Computed values

compound  space group  functional  calculated band gap [eV]
cubic V2MoFe  #225  LDA  0.00